Calculated properties

formula & symmetry & case & functional & remark & highest-frequency Γ mode without LO–TO splitting [cm^-1] \\
\hline
half-Heusler TiIrAs & - & at 8 GPa & PBEsol & without LO-TO splitting & 276 \\
Rb2NaInCl4 & P2/m & on the lattice of Rb2NaInBr4 & PBEsol & without LO-TO splitting & 137 \\
CaScAg₂Pb₂ & No. 164 & - & PBEsol & without LO-TO splitting & 205 \\
Zr₂Al & No. 140 & - & EAM (force field) & doubtful: it relaxed to a cell whose proportions differ from the given one's by over 8%; without LO-TO splitting & 361 \\